Calculated properties

PBEsol ΔSCF on r2SCAN+rVV10 geometries predicts that a surface Ir atom (bonded to 9 Ir, and to N of the adsorbate; 1.1 Å below the adsorbate-free surface's top heavy atom) beside intact adsorbed NF3 on p(2×2)-O/Ir(111) (0.25 ML, fcc hollow) (surface coverage 0.98 nm⁻²) (remark: its lab check passed, but had no case like this; at best metastable, as a reacted form is lower) has a BE(Ir 4f7/2) relative to the Fermi edge with single-line experimental calibration of 60.57 eV and a ΔE_B(Ir 4f7/2) relative to the substrate line of -0.24 eV. HSE06 gives B on Mg's site in MgO (space group Fm-3m) (in its lowest form at each charge) (remark: not checked against measurements) a relaxation volume ΔV_rel of the 0 charge state of 2.6 Å3. r²SCAN predicts that the Li_Hf defect in baddeleyite-type HfO2 (overall spin moment 1 μB when the defect charge is 0, 0 μB when it is -1) (remark: from an extrapolated curve; such values missed their lab check) has a ΔE_rel at q = 0, initial geometry q = -1 of 1.08 eV and a mean number of phonons emitted (Huang–Rhys factor) on relaxing in charge state 0 from the charge -1 geometry of 34. r2SCAN ΔSCF on r2SCAN+rVV10 geometries gives a Cl atom (in Cl2MoO; bonded to Mo, and to Ru of the surface) of the adsorbed product of the step MoO2Cl2 → MoOCl2* + O* on bare Ru(0001) (coverage 0.99 per nm²) (remark: its lab check passed, but had no case like this; the product may have lower forms) a BE(Cl 2p3/2) relative to the Fermi edge with single-line experimental calibration of 198.86 eV. PBE0-D3(BJ)/SMD//B3LYP-D4 with no outer waters predicts that the aqueous conversion of [Ge(H2SiO4)(OH)4]²⁻ (trigonal bipyramidal, singlet, ligand bound by 1 O, protonated at O ×2) to [Ge(H3SiO4)(OH)5]²⁻ (octahedral, singlet, ligand bound by 1 O, protonated at O ×3) (balanced by liquid water; ligand, in any protonation state: silicate) (remark: not checked against measurements) has a ΔG°(25 °C) of 7.7 kJ mol⁻¹. transition-state theory on HSE06-D3(BJ)//r2SCAN+rVV10 predicts that Mo(C6H6)2 adsorbed on a full inhibitor layer of bis(dimethylamino)dimethylsilane (bound by SiMe2(NMe2)2 + H* → SiC4H12N* + C2H7N; 2.1 per nm²), less one molecule per cell, on amorphous SiO2 with 4.1 OH per nm² (1.45 nm² cell) (remark: not checked against measurements; a structure isn't fully relaxed; one patch of a glass that a learned potential made; the reference layer relaxed to a lower form; the slab has a lower form; with estimated vibrations) has an activation energy for molecular desorption from the Arrhenius equation at 250 °C of 0.68 eV, a log10 of the molecular desorption rate constant in s⁻¹ at 150 °C of 8.3, a log10 of the molecular desorption rate constant in s⁻¹ at 250 °C of 9.9 and a log10 of the molecular desorption rate constant in s⁻¹ at 350 °C of 10.9. r2SCAN+rVV10 predicts that a 3-atom Cu cluster on the bare NiAl(110) surface (most stable isomer not lying flat on the surface) has a minimum Cu-Cu interatomic distance in the cluster of 2.31 angstrom, a shortest distance to a surface Ni atom of 2.36 angstrom, a cluster net charge from Bader analysis of -0.48 e, a μ_spin(cluster), Hirshfeld of 0.0 μ_B and an adhesion energy relative to the free cluster frozen in its supported geometry (positive = bound) of 5.66 eV. PBEsol gives the zirconium palladium hydride Zr2PdH2 (space group #139) (DFT-r2SCAN optimised crystal structure) a ballistic conductance per unit area across the (001) plane of 0.752 ×10¹⁵ S/m², a ballistic conductance per unit area across the (100) plane of 0.781 ×10¹⁵ S/m², a ballistic conductance per unit area across the (110) plane of 0.802 ×10¹⁵ S/m², a ballistic conductance per unit area across the (101) plane of 0.792 ×10¹⁵ S/m² and a ballistic conductance per unit area across the (111) plane of 0.812 ×10¹⁵ S/m².